{"formula": "Ir₂SbAsS₂", "sg": "P2₁", "case": "+2.25% shear strain between [100] and [010]", "xc": "DFT-PBEsol", "hole conductivity effective mass (directional harmonic mean) [m_e]": 0.475, "total energy per atom referenced to zero strain [meV/atom]": 2.363, "shear stress τ [GPa]": 1.954}
{"formula": "Cu₃Ta", "sg": "Fm3̄m", "xc": "mBEEF", "density of states within about 0.2 eV of the Fermi energy [states/eV per atom]": 0.344, "avg. Fermi velocity v_F [10⁵ m/s]": 4.697}
{"formula": "InZr₃N", "sg": "Pm3̄m", "case": "-1% uniaxial strain along [001]", "xc": "DFT-r2SCAN", "V/N [Å^3/atom]": 18.4}
{"formula": "ordered Sn₀.₂₅Ge₀.₇₅", "sg": "R3m", "case": "at 1.5 GPa", "xc": "optB88-vdW", "density of states within about 0.2 eV of the Fermi energy [states/eV per atom]": 0.049}
{"formula": "VPbO₃", "sg": "P2₁/m", "case": "spins ferromagnetic", "xc": "DFT-HSE06", "remark": "doubtful: it includes the strain energy of another functional's geometry", "formation energy from the elements [eV per atom]": -2.11}
{"formula": "Zn₇Ta", "sg": "Fm3̄m", "xc": "DFT-HSE06", "formation energy from the elements [eV per atom]": -0.01}
{"formula": "InBa₅", "sg": "P4/mmm", "case": "+2% uniaxial strain along [100], other dimensions held", "xc": "DFT-r2SCAN", "density of states within about 0.2 eV of the Fermi energy [states/eV per atom]": 1.443, "total energy per atom referenced to zero strain [meV/atom]": 1.269, "tension-positive uniaxial stress [GPa]": 0.463}
{"formula": "SnAg₂BaSe₃Te", "sg": "P1", "case": "-3% biaxial strain in the (001) plane", "xc": "MS2", "theoretical E_g [eV]": 0.32}
{"formula": "GaHgTe₂", "sg": "I4/mcm", "xc": "DFT-PBEsol", "theoretical E_g [eV]": 0.00}
{"formula": "GdVO4", "sg": "I41/amd", "xc": "HSE06+BSE", "remark": "doubtful", "E_B of the lowest-lying direct exciton [eV]": 1.335, "RI at 589 nm (incl. excitons)": 2.146}
{"formula": "ordered WSe₁.₅Te₀.₅", "sg": "R3m", "xc": "r2SCAN+rVV10", "bulk elastic modulus [GPa]": 48}
{"formula": "Ni₄PtMn₃", "sg": "I4/mmm", "xc": "DFT-r2SCAN", "density of states within about 0.2 eV of the Fermi energy [states/eV per atom]": 0.599, "spin polarization around the Fermi energy [%]": -13.98, "highest spin magnetic moment among all atomic sites [μB]": 3.684}
{"formula": "CuNiCoNb", "sg": "Pmmm", "xc": "DFT-HSE06", "S-wave velocity of the polycrystalline material [km s⁻¹]": 2.127, "elastic Debye temperature θ_D [K]": 311.1}
{"formula": "alpha-CF₄", "case": "at 1 GPa", "xc": "rVV10", "remark": "doubtful", "hole conductivity effective mass (directional harmonic mean) [m_e]": 6.808}
{"formula": "GeC", "sg": "P3m1", "case": "-3% biaxial strain in the (0001) plane, other dimensions held", "xc": "rev-vdW-DF2", "density of states within about 0.2 eV of the Fermi energy [states/eV per atom]": 0.181, "total energy per atom referenced to zero strain [meV/atom]": 22.84, "mean in-plane stress σ_∥ (positive = tensile) [GPa]": -10.36}
{"formula": "ordered In₀.₅Al₀.₅Te", "sg": "R3̄m", "xc": "MS2", "density of states within about 0.2 eV of the Fermi energy [states/eV per atom]": 0.187, "avg. Fermi velocity v_F [10⁵ m/s]": 6.993}